DFT results

Calculations on gaseous GaMe2(dmae)⁺ (doublet, cation of: (2-dimethylaminoethoxo)dimethylgallium) with ωB97X-D3(BJ) yield a Hirshfeld charge on the Ga atom of 0.55 e, a least positive Hirshfeld charge on one methyl ligand of -0.02 e, a most positive Hirshfeld charge on one methyl ligand of 0.21 e, a Hirshfeld charge on the 2-dimethylaminoethoxo ligand of 0.26 e, a Hirshfeld spin population on the Ga atom of 0.11 and a lowest Hirshfeld spin population on one methyl ligand of 0.08.
With HSE06 (relaxed in HSE06) + transition-state theory with r2SCAN prefactors, we obtain for H interstitial in amorphous In-Ga-Zn-O (In:Ga:Zn = 2:1:2) (S4 (161-atom structural model)) (remark: a learned potential made the glass; the activation energy is too high, to judge by measurements; corrected for the glass's own relaxation) an activation energy of the defect's diffusivity (charge +1, 100 to 400 °C) of 1.17 eV and a log10 of the diffusivity's Arrhenius prefactor in cm²/s (charge +1, 100 to 400 °C) of -1.7.
With r2SCAN ΔSCF on r2SCAN+rVV10 geometries, we obtain for a Mo atom (in C4H13MoN2; bonded to H and 2 N, and to O of the surface) of the adsorbed product of the step O-Mo(NMe2)3* → O-MoH(NMe2)2* + MeN=CH2 (earlier: Mo(NMe2)4 binds at O-H and loses NMe2 as HNMe2) on α-cristobalite SiO2(101) surface with 4.9 single silanol groups per nm² (surface coverage 0.61 nm⁻²) (remark: not checked against measurements; not fully relaxed in its magnetic state; the product may have lower forms; less sure for a transition metal in a compound) a core-level Mo 3d5/2 binding-energy shift (relative to Mo bonded to 4 N in gaseous Mo(NMe2)4) of 1.49 eV, an initial-state part of the Mo 3d5/2 shift (relative to Mo bonded to 4 N in gaseous Mo(NMe2)4) of 2.01 eV and a final-state (screening) part of the Mo 3d5/2 shift (relative to Mo bonded to 4 N in gaseous Mo(NMe2)4) of -0.52 eV.
With a collision-limit estimate on CCSD(T)//PBE0-D3(BJ), we obtain for the gas-phase reaction BH2(NCO) → BH2 + NCO (remark: not checked against measurements) a log10 of an upper bound on the high-pressure rate constant in s⁻¹ (200 °C) of -44.9, a log10 of an upper bound on the high-pressure rate constant in s⁻¹ (300 °C) of -33.9 and a log10 of an upper bound on the high-pressure rate constant in s⁻¹ (400 °C) of -26.2.
Calculations on the splitting of adsorbed SiH2N(C(CH3)(NCH3))(CH3) into surface-bound SiH2 and N,N'-dimethylacetamidinate fragments on the NiSi(111) face terminated by both nickel and silicon (Me-amd: N,N'-dimethylacetamidinate) with r2SCAN+rVV10//rev-vdW-DF2 (remark: not checked against measurements) yield a reaction energy (each species adsorbed separately) of -0.12 eV.
With r2SCAN+rVV10, we obtain for rocksalt-structured AlN with 25% of its cation sites taken by Zn and 25% by Ti (fully relaxed Al24Zn12Ti12N48 supercell, one special quasi-random structure) a volume per cation site of 18.06 Å³.
With DD-PBE0, we obtain for N_O in amorphous In-Ga-Zn-O (In:Ga:Zn = 3:1:2) (host O site with Ga/Zn/In/In neighbours originally at 1.88/1.98/2.11/2.27 Å) (remark: a learned potential made the glass; not checked against measurements, and a related check on crystals missed; a single hole may be bound too weakly; one site in one model; may include the glass's own relaxation; a lower form of another sort isn't counted) an effective correlation energy U of -1.01 eV.
With ωB97M-V//ωB97X-D3(BJ), we obtain for cleavage of free WCl3(NH2)⁺ into WCl3 and NH2 with the charge remaining on WCl3 (remark: not checked against measurements; a ground state's spin is unsure) a dissociation energy at 0 K of 4.43 eV.
With rev-vdW-DF2, we obtain for Al/Ni-terminated NiAl(110) with an adlayer of I atoms (simulation cell of 0.94 nm² in the surface plane) a work function (7.5 per nm²) of 4.77 eV, a mean Bader charge per adsorbate (7.5 per nm²) of -0.46 e, a work function (8.5 per nm²) of 5.38 eV and a mean Bader charge per adsorbate (8.5 per nm²) of -0.45 e.
With DLPNO-CCSD(T)/CBS//B3LYP-D4 plus ωB97M-V/SMD solvation, we obtain for the aqueous cleavage of the Ga-N bond of [Ga(OH)3-NH2]⁻ (a cluster model of GaN in an alkali) by F⁻ (+3 explicit H₂O, c(etchant) = 1 mol/L, metal first coordinates the entering group, alternative to the most favorable path found) (remark: this method missed its lab check; continuum solvation is poor at so high a charge; the metal has fewer neighbors than in many solids, so may react far more easily than its film; the metal may hold too few waters; ωB97M-V's barriers on metals are below measured ones) a Gibbs energy barrier at 25 °C (largest rise from the reactants or any minimum reached first) of 61.9 kJ/mol.
Calculations on a surface W atom (bonded to 10 W, and to Hf of the adsorbate; level with the adsorbate-free surface's top heavy atom) beside the adsorbed product of the step Hf(NMe2)4 → Hf(NMe2)3* + NMe2* on bare W(110) (coverage 0.88 per nm²) with r2SCAN+rVV10 (remark: the product may have lower forms) yield a shortest bond length W-W of 2.69 Å, a longest bond length W-W of 3.23 Å and a bond length W-Hf (to the adsorbate) of 2.82 Å.
With hybrid DFT (HSE06), we obtain for magnesium- and titanium-codoped wurtzite Al0.67Sc0.33N, with 2.08% and 2.08% of cation sites occupied, respectively (fully relaxed Al30Sc16TiMgN48 supercell, one special quasi-random structure) (remark: this method missed its lab check) a calculated band gap (counting any defect levels) of 4.33 eV.
Calculations on Cl_O in amorphous In-Ga-Zn-O (In:Ga:Zn = 2:2:1) (former O site (originally 3 × In at 2.12/2.19/2.25 Å, 1 × Zn at 2.13 Å)) with DFT (r2SCAN) (remark: a learned potential made the glass; not checked against measurements; one site in one model; includes a lasting rearrangement of the glass) yield a transition level below conduction band (+1/-1) of -1.25 eV.
With ωB97X-D3(BJ), we obtain for the association complex formed by WO2Cl2 and Al(CH3)3 in the gas phase before they exchange ligands to yield WO2(CH3)Cl and Al(CH3)2Cl (multiplicity: singlet) a W-Cl distance (bond that the reaction breaks) of 2.27 Å, a W-Cl Mayer bond order (bond that the reaction breaks) of 1.14, a Al-C distance (bond that the reaction breaks) of 2.10 Å, a Al-C Mayer bond order (bond that the reaction breaks) of 0.62, a W-C distance (bond that the reaction forms) of 2.51 Å and a W-C Mayer bond order (bond that the reaction forms) of 0.46.
With LAK on r2SCAN geometries, we obtain for an O atom (bonded to 1 In, 1 Ga and 1 Zn at 1.81 to 2.16 Å) in InGaZnO4 quenched into the amorphous state at 3 K ps⁻¹ (defect-free quenched configuration #3) (remark: such values missed their lab check; a learned potential made the glass) a quadrupole coupling C_Q of ¹⁷O of 5.06 MHz.
With ωB97M-V//ωB97X-D3(BJ), we obtain for gaseous ZnEtI (name: ethyliodozinc) (remark: not checked against measurements; probably a little low, as the bonds to iodine come out too short) an anion vertical detachment energy of 1.41 eV.